Formula  Space group  Case  observed  Method  Remark  Result
CaCdPF  P4/nmm  -  -  GLLB-SC  doubtful  hole mass (harmonic mean over directions) 0.535 m_e
Cd3ZnSe4  P21  +1.5% uniaxial strain along [001], other dimensions held  -  r2SCAN  -  hole mass (harmonic mean over directions) 0.264 m_e; energy relative to the unstrained cell 1.206 meV/atom; uniaxial stress, positive in tension 1.167 GPa
MoS2 (molybdenum disulfide)  -  2D form, ε_biax = +4.5% in plane  -  revTPSS  -  hole mass (harmonic mean over directions) 1.527 m_e; energy relative to the unstrained cell 57.33 meV/atom; mean in-plane stress, positive in tension 6.544 N/m
Y4Sc2InGaN8  Cm  ε_biax = -2.4% in the (001) plane  -  r2SCAN  -  hole mass (harmonic mean over directions) 0.650 m_e
wurtzite magnesium oxide  -  -  MgO (Fm-3m): shear modulus 130 GPa, Young's modulus 332 GPa (Kodak Irtran 5)  PBEsol  -  hole mass (harmonic mean over directions) 0.972 m_e; shear modulus (Hill average) 41.07 GPa; Young's modulus (Hill average) 110.0 GPa; elastic constant C11 195.3 GPa; elastic constant C12 104.2 GPa
Y6AlGaN8  C2/m  -  -  LDA  -  hole mass (harmonic mean over directions) 0.465 m_e
KBiO2  R-3m  P = 2.5 GPa  -  r2SCAN  doubtful  hole mass (harmonic mean over directions) 2.038 m_e
TlYS2  R-3m  on the lattice of TlBiS2  -  r2SCAN  -  hole mass (harmonic mean over directions) 0.369 m_e
Ge2S3Se  -  sheet  -  PBE  doubtful: the gap is so narrow that the bands may be inverted  hole mass (harmonic mean over directions) 0.352 m_e
MgH2O2  -  2D form  -  r2SCAN  -  hole mass (harmonic mean over directions) 1.140 m_e
Cs4MnNi3F12  R-3m  -  -  PBE  doubtful  hole mass (harmonic mean over directions) 4.042 m_e
In3GaSe3S  -  sheet, +2.4% biaxial strain in its plane  -  r2SCAN  -  hole mass (harmonic mean over directions) 2.512 m_e